{"compound": "KVCl6", "space_group": "I-4", "method": "r2SCAN+rVV10", "density [g/cm³]": 2.37, "energy above competing phases [meV/atom]": 38, "cohesive energy [eV/atom]": 3.24}
{"compound": "H2In3Mg4", "space_group": "I4/mmm, no. 139", "method": "PBEsol", "density [g/cm³]": 4.59, "energy above competing phases [meV/atom]": 22, "states at Fermi level [per eV per atom]": 0.29}
{"compound": "MnGeN2", "space_group": "I-42d", "method": "r²SCAN", "density [g/cm³]": 5.49, "energy above competing phases [meV/atom]": -43, "cohesive energy [eV/atom]": 4.56, "lab value": "MnGeN2 (MgGeN2 type, orthorhombic, Pna21): density 5.15 g/cm³ (hydrostatic displacement in CCl4)"}
{"compound": "ordered In0.8Ga0.2N", "space_group": "I-4, no. 82", "method": "r²SCAN", "density [g/cm³]": 6.78, "energy above competing phases [meV/atom]": 28, "cohesive energy [eV/atom]": 3.81}
{"compound": "tetragonal pentatungsten trisilicide", "method": "r²SCAN", "density [g/cm³]": 14.38, "energy above competing phases [meV/atom]": 175, "cohesive energy [eV/atom]": 6.73, "states at Fermi level [per eV per atom]": 0.68, "lab value": "density 14.56 g/cm³ (W5Si3-type, D8m, X-ray)"}
{"compound": "NaBa2Ag(BO3)2", "space_group": "P21/c", "method": "r²SCAN", "density [g/cm³]": 4.77, "energy above competing phases [meV/atom]": 52, "cohesive energy [eV/atom]": 5.58}
{"compound": "NaNi4O5", "space_group": "R-3m, no. 166", "method": "r²SCAN", "density [g/cm³]": 6.00, "energy above competing phases [meV/atom]": 33, "cohesive energy [eV/atom]": 4.62, "states at Fermi level [per eV per atom]": 0.37}
{"compound": "As10Be10Mn4Sr", "space_group": "C2/m, no. 12", "method": "r²SCAN", "density [g/cm³]": 4.66, "energy above competing phases [meV/atom]": 41, "cohesive energy [eV/atom]": 3.59}
{"compound": "Ba3O5Ti", "space_group": "P4/ncc, no. 130", "method": "r2SCAN+U", "density [g/cm³]": 5.55, "energy above competing phases [meV/atom]": -11}
{"compound": "LaSe2Tl", "space_group": "R-3m, no. 166", "method": "r2SCAN+rVV10", "density [g/cm³]": 6.57, "energy above competing phases [meV/atom]": -4, "cohesive energy [eV/atom]": 4.64}
{"compound": "AgAl4K2O8Rb", "space_group": "P212121, no. 19", "method": "r2SCAN+rVV10", "density [g/cm³]": 3.80, "energy above competing phases [meV/atom]": 40, "cohesive energy [eV/atom]": 5.38}
{"compound": "AuPSi", "space_group": "R3m, no. 160", "method": "r²SCAN", "density [g/cm³]": 6.98, "energy above competing phases [meV/atom]": -115, "cohesive energy [eV/atom]": 4.06}